{"compound": "GdTaO₄", "space_group": "No. 13", "method": "r2SCAN meta-GGA", "wavenumber of the lowest-lying optical phonon at the Brillouin zone centre (negative if imaginary) [cm-1]": 106.5}
{"compound": "YNi₂In₄", "space_group": "No. 139", "method": "HSE06 hybrid DFT", "wavenumber of the lowest-lying optical phonon at the Brillouin zone centre (negative if imaginary) [cm-1]": 26.79}
{"compound": "ordered In₀.₅Al₀.₅O", "space_group": "No. 33", "method": "HSE06 hybrid DFT", "average volume per atom [Å3/atom]": 16}
{"compound": "HfZrNbTe₆", "space_group": "No. 156", "method": "r2SCAN+rVV10", "remark": "without LO-TO splitting", "highest-frequency Γ mode without LO–TO splitting [cm-1]": 238}
{"compound": "GdSnO", "space_group": "C2/m", "method": "DFT (PBEsol)", "magnetization M [μ_B/atom]": 0.0}
{"compound": "ordered Ti₀.₅Hf₀.₅Ga₃", "space_group": "No. 123", "system": "on the lattice of ScHfGa6", "method": "r2SCAN meta-GGA", "electron-phonon resistivity at 300 K [micro-ohm cm]": 24}
{"compound": "γ-InSe", "space_group": "R3m", "system": "-1.6% uniaxial strain along [11-20]", "experimental value": "unstrained InSe (γ, R3m): band gap 1.25 eV (single crystal, 298 K, PL peak energy, exfoliated multilayer flake about 20 nm thick, photoluminescence)", "method": "rev-vdW-DF2", "calculated VBM–CBM gap [eV]": 0.3}
{"compound": "TiCuAg", "space_group": "No. 107", "method": "PET-OMat-S (machine-learned potential)", "E_form [eV per atom]": 0.0}